Calculated properties

Q: What does r²SCAN+rVV10 give for a cubic Fe(100)/cubic CdTe(100) junction (remark: this method failed a lab check: work of separation)?
A: The work of separation is 1.72 J/m².

Task: estimate the r²SCAN+rVV10 with HSE06 band edges result for a rock-salt NbN(100) contact on tetragonal AlGaAs₂(112) [zincblende (110)] (remark: this method failed a lab check: a barrier's change between two metals on one substrate).
Answer: electron barrier height 1.10 eV and hole barrier height 0.653 eV

Task: estimate the r2SCAN meta-GGA result for Cu2InGaTe4 [I-4].
Answer: elastic shear modulus 25 GPa and tensile modulus 64 GPa

Q: What does r²SCAN+rVV10 give for a chalcopyrite MgGeP₂(110)/hexagonal InGaO₃(101̄2) junction?
A: The work of separation is 1.55 J/m², the shortest distance across the interface is 1.58 angstrom and the interfacial dipole shift is -0.616 eV.